Calculated properties

When Auᵢ in 4H-SiC (P6₃mc, no. 186) (4H polytype, charge +1, no free-carrier scattering, 1e20 defects/cm³, averaged over directions) is calculated with r2SCAN + T-matrix and Boltzmann transport (remark: this method missed its lab check on dopants that give free carriers; the defect's scattering is probably a little low; rough, as a distortion around the defect is nearly unstable; its structure depends on the supercell's size), the lattice thermal conductivity κL at 300 K for a boundary mean free path of 20 nm is 23.2 W/(m·K), the lattice thermal conductivity κL at 300 K for a boundary mean free path of 100 nm is 46.3 W/(m·K) and the lattice thermal conductivity κL at 300 K for a boundary mean free path of 1000 nm is 69.6 W/(m·K).
We ran r2SCAN + T-matrix and Boltzmann transport on Au_Al in w-AlN (neutral, 2 unpaired electrons, 1e20 defects/cm³, averaged over directions) (remark: this method missed its lab check; leaves out scattering by the defect's spin or reorientation; rough, as its electronic state depends on the k-points) and found that its phonon thermal conductivity at 300 K with the defect's mass mismatch but unchanged force constants is 120 W/(m·K) and its κ_lat at 300 K with the defect modeled as a pure force-constant perturbation is 128 W/(m·K).
We ran PBEsol (partly with r2SCAN force constants) + T-matrix and Boltzmann transport on B on In's site in bixbyite In2O3 (Ia-3) (C2-symmetric In site, charge +3, 1 unpaired electron, B relaxed off the site, no free-carrier scattering, 1e20 defects/cm³) (remark: the same calculation in r2SCAN missed its lab check on dopants that give free carriers; leaves out scattering by the defect's spin or reorientation; rough, as an atom is too loosely held to be harmonic) and found that its phonon thermal conductivity at 300 K with the defect's mass mismatch but unchanged force constants is 12.2 W/(m·K).
When Ce_Zn in ZnInGaO₄ (R3m, no. 160) (ordered model, charge +2, no free-carrier scattering, averaged over directions) is calculated with PBEsol (partly with r2SCAN force constants) + T-matrix and Boltzmann transport (remark: the same calculation in r2SCAN missed its lab check on dopants that give free carriers; the defect's scattering is probably a little low; the real, disordered material conducts heat much less well), the lattice thermal conductivity at 300 K for a defect concentration of 1 × 10¹⁷ cm⁻³ is 22.7 W/(m·K), the lattice thermal conductivity κL (300 K, 1e18 defects/cm³) is 22.4 W/(m·K), the lattice heat conductivity for 1 × 10¹⁹ defects per cubic centimeter at 300 K is 20.1 W/(m·K), the phononic thermal conductivity at 300 K with 1 × 10²⁰ defects per cubic centimeter is 13.5 W/(m·K) and the lattice thermal conductivity κL (300 K, 1e21 defects/cm³) is 6.06 W/(m·K).
When As on O's site in α-Ga2O3 (R-3c) (charge +5, As relaxed off the site, like an interstitial beside a vacancy, no free-carrier scattering, 1e20 defects/cm³, averaged over directions) is calculated with HSE06 (partly with r2SCAN force constants) + T-matrix and Boltzmann transport (remark: the same calculation in r2SCAN missed its lab check on dopants that give free carriers; the defect's scattering is probably a little low; rough, as a distortion around the defect is nearly unstable), the κ_lat at 300 K with the defect modeled as a pure force-constant perturbation is 8.10 W/(m·K).
When Ta_Al in corundum (Al₂O₃) (neutral, 2 unpaired electrons, averaged over directions) is calculated with r2SCAN + T-matrix and Boltzmann transport (remark: this method missed its lab check; leaves out scattering by the defect's spin or reorientation; may not be converged in the phonon mesh), the lattice thermal conductivity at 300 K for a defect concentration of 1 × 10¹⁷ cm⁻³ is 39.5 W/(m·K), the lattice thermal conductivity κL (300 K, 1e18 defects/cm³) is 39.0 W/(m·K), the lattice heat conductivity for 1 × 10¹⁹ defects per cubic centimeter at 300 K is 35.6 W/(m·K), the phononic thermal conductivity at 300 K with 1 × 10²⁰ defects per cubic centimeter is 24.2 W/(m·K) and the lattice thermal conductivity κL (300 K, 1e21 defects/cm³) is 9.64 W/(m·K).